Within r2SCAN meta-GGA, Fe3GeRh4 [P4/mmm] is found to have a L* of 83, a colour parameter a* of 0.00, a color parameter b* of -1 and a chroma C* of 1.
ScRh5 [Cmmm] was studied in r2SCAN meta-GGA, where its L* equals 87, its colour parameter a* equals 0.00, its color parameter b* equals 2 and its chroma C* equals 2.
Al9Ca5 [R-3m] was studied in r2SCAN meta-GGA, where its L* equals 81, its colour parameter a* equals -1, its color parameter b* equals -2 and its chroma C* equals 3.
Within r²SCAN+rVV10, Ba4LaS5 [I4/m] is found to have a L* of 38, a colour parameter a* of -3, a color parameter b* of -12 and a chroma C* of 12.